DFT results

trigonal Co$_2$NiRu$_3$ (P-3m1), on the lattice of Fe3Co2Ni / PW91 / net spin moment: 0.44 μB per atom